DFT results

We ran harmonic transition-state theory on rev-vdW-DF2 on the surface reaction N2H4(ads) → 2 NH2(ads) on Ru(10-15) with 1.8 preadsorbed Cp ligands per nm² (1.69 nm² cell) (remark: this method missed its lab check on clean surfaces' barriers) and found that its base-10 logarithm of the forward reaction rate constant in s⁻¹ at 200 °C is 11.7, its base-10 logarithm of the forward reaction rate constant in s⁻¹ at 300 °C is 12.0, its base-10 logarithm of the forward reaction rate constant in s⁻¹ at 400 °C is 12.2 and its log10 k_b (s⁻¹ per site, unit coverages) at 300 °C is -9.7.
When the reaction Ir(cod)(Cp)* + O* → Ir(cyclo[CCHCHCHCH])(cod)* + OH* on Ir(111) precovered with 7.4 O per nm² (1.61 nm² cell, cod: 1,5-cyclooctadiene) is calculated with harmonic transition-state theory on rev-vdW-DF2 (remark: this method missed its lab check on clean surfaces' barriers; a lower path, on which other bonds change too, may exist; may be too fast, as any rise to the separated fragments isn't counted), the log10 of the forward rate constant in s⁻¹ at 200 °C, per site at unit coverages is 6.3, the log10 of the forward rate constant in s⁻¹ at 300 °C, per site at unit coverages is 7.5 and the log10 of the forward rate constant in s⁻¹ at 400 °C, per site at unit coverages is 8.3.